Simulation summary

trigonal Y2SiCl2 (P-3m1), temperature: 300, bands: hse06, doping: 20
functional: Boltzmann transport with scattering in proportion to the density of states (r2SCAN's bands fitted to HSE06's, with spin-orbit coupling)
n-type Seebeck coefficient S (n = 10²⁰ cm⁻³, T = 300 K, scattering rate ∝ DOS): -82 uV/K
Seebeck coefficient at 300 K and a hole concentration of 10²⁰ cm⁻³ (scattering rate proportional to the DOS): 173 uV/K

rhombohedral Bi2Sb2Te3 (R-3m), temperature: 300, doping: 20
functional: scattering in proportion to the density of states in r2SCAN with spin-orbit coupling
n-type Seebeck coefficient S (n = 10²⁰ cm⁻³, T = 300 K, scattering rate ∝ DOS): -50 uV/K
Seebeck coefficient at 300 K and a hole concentration of 10²⁰ cm⁻³ (scattering rate proportional to the DOS): -25 uV/K